DFT results

According to HSE06 hybrid DFT, the (110) surface of V2MoCr (P4/mmm) (6.3 Å film) has a calculated band-gap energy of 0.00 eV.
At the HSE06 hybrid DFT level, the (101) Al4Y5La surface (P4/mmm, no. 123) (10.5 Å film) shows a calculated band-gap energy of 0.00 eV.
According to HISS, the (010) Pb6Se5 surface (C2/m, no. 12) (6.3 Å film) has a calculated band-gap energy of 0.25 eV.
At the AM05 level, the (11-20) AlAg3 surface (P-6m2, no. 187) (4.3 Å film) shows a calculated band-gap energy of 0.00 eV.
At the HSE06 hybrid DFT level, the (110) ZnCaBaAs2 surface (Cmc21, no. 36) (8.4 Å film) shows a calculated band-gap energy of 1.67 eV.
At the SG4 level, a thin (010)-oriented layer of AlZn2Au2 (about 14 Å thick (on the ordered crystal's own axes), with Pd for the outermost Au) shows a calculated band-gap energy of 0.00 eV.
According to GW (G0W0 from r2SCAN), SnPb3Te2Se2 (C2/m, no. 12) has a calculated band-gap energy of 0.51 eV.
According to HISS, CsRbTlBi (Imm2) has a calculated band-gap energy of 0.21 eV.
At the PBE0 level, Ga2Al2Li4Te5Se3 (P1, no. 1) shows a calculated band-gap energy of 3.42 eV.
At the LDA+U level, NiCdF4 (Cmmm, no. 65) shows a calculated band-gap energy of 3.02 eV.
At the HSE06 hybrid DFT level, the (100) MgRb2CsBr5 surface (Immm, no. 71) (10.5 Å film) shows a calculated band-gap energy of 4.47 eV.
At the HSE06 hybrid DFT level, the (100) Cu4Ag2Ni surface (I4mm, no. 107) (6.9 Å film) shows a calculated band-gap energy of 0.00 eV.
At the r2SCAN meta-GGA level, NaGe6 (Cmcm, no. 63) shows a calculated band-gap energy of 0.00 eV.
At the TM level, Ge2Si3 (C2/c, no. 15) shows a calculated band-gap energy of 0.52 eV.
At the DD-PBE0 level, GaSF (P3m1, no. 156) shows a calculated band-gap energy of 5.43 eV.
According to HSE06 hybrid DFT, the (100) AuSrP surface (I41md, no. 109) (10.7 Å film) has a calculated band-gap energy of 0.00 eV.
According to r2SCAN+D4+SOC, the (10-11) Ag2CaLi2P2 surface (R-3m, no. 166) (10.9 Å film) has a calculated band-gap energy of 0.55 eV.
According to HSE06 hybrid DFT, Sr3AsBi (Pmmn, no. 59) has a calculated band-gap energy of 1.14 eV.
At the HSE06 hybrid DFT level, the (100) AlZn2MgCa surface (I-4m2, no. 119) (12.6 Å film) shows a calculated band-gap energy of 0.00 eV.
According to HSE06 hybrid DFT, Cu2AuI2Br2 (Cmm2, no. 35) has a calculated band-gap energy of 0.00 eV.
According to HSE06 hybrid DFT, the (101) BiCu3Ba2O6 surface (P4/mmm, no. 123) (11.0 Å film) has a calculated band-gap energy of 0.00 eV.
According to HSE06 hybrid DFT, ZnCoZr (P-62m, no. 189) (remark: doubtful: it relaxed to a cell whose proportions differ from the given one's by over 8%) has a calculated band-gap energy of 0.00 eV.
According to HSE06 hybrid DFT, the (001) surface of WRh3 (Pmmn) (4.7 Å film) has a calculated band-gap energy of 0.00 eV.
According to r2SCAN meta-GGA, the (110) Ir3Se2Te4 surface (C2/m, no. 12) (15.4 Å film) has a calculated band-gap energy of 0.00 eV.
At the HISS+SOC level, the (10-10) Sc2GeS surface (R-3m, no. 166) (6.4 Å film) shows a calculated band-gap energy of 0.00 eV.
At the HSE06 hybrid DFT level, the (001) surface of HfCoSi2 (Cmcm) (7.8 Å film) shows a calculated band-gap energy of 0.00 eV.
At the r2SCAN meta-GGA level, Fe2Ba2OSe2F2 (I4/mmm, no. 139) shows a calculated band-gap energy of 0.00 eV.
According to HSE06+D3(BJ), a 2D form of CuSO4 (copper sulfate) (P21/m, no. 11) (2 layers) (remark: not the ground state) has a calculated band-gap energy of 3.44 eV.
At the HSE06 hybrid DFT level, the (010) facet of MnGa2O4 (manganese gallate) (C2/m, no. 12) (6.0 Å film) (remark: not the ground state) shows a calculated band-gap energy of 2.56 eV.
According to HSE06 hybrid DFT, the (010) Ti5Ge surface (Cmmm, no. 65) (19.1 Å film) has a calculated band-gap energy of 0.00 eV.
At the HSE06 hybrid DFT level, Pb4STe3 (C2/m, no. 12) shows a calculated band-gap energy of 1.03 eV.
According to HSE06 hybrid DFT, MnZr4 (I4/m, no. 87) has a calculated band-gap energy of 0.00 eV.